We ran r2SCAN-D4//ωB97X-D3(BJ) on the gas-phase dissociative electron attachment e⁻ + AsH2Et → AsH2⁻ + C2H5 (remark: not checked against measurements) and found that its E$_{th}$ (thermochemical, 0 K) is 1.17 eV.
When the reaction TiCl$_2$(OH)(g) + e⁻ → TiCl$_2$(g) + OH⁻(g) is calculated with CCSD(T)//ωB97X-D3(BJ) (remark: not checked against measurements), the E$_{th}$ (thermochemical, 0 K) is 3.33 eV.
When the reaction GeH$_2$(OH)$_2$(g) + e⁻ → GeH$_2$(OH)(g) + OH⁻(g) is calculated with PBE0-D3(BJ)//ωB97X-D3(BJ) (remark: not checked against measurements), the E$_{th}$ (thermochemical, 0 K) is 2.71 eV.
We ran B2GP-PLYP-D3(BJ)//ωB97X-D3(BJ) on the gas-phase dissociative electron attachment e⁻ + ZnCpEt → ZnCp + C2H5⁻ (remark: not checked against measurements) and found that its E$_{th}$ (thermochemical, 0 K) is 3.08 eV.